r²SCAN+U predicts that Np2Cs3OCl10 (C2/m) has a net moment of 0.31 μB/atom.

r²SCAN+U predicts that VPu6O12 (P-1) has a net moment of 1.53 μB/atom.

r²SCAN predicts that OsCdCa2O6 (R3) has a net moment of 0.20 μB/atom.

r²SCAN+U gives manganese nitrate (Pa-3) a net moment of 0.00 μB/atom.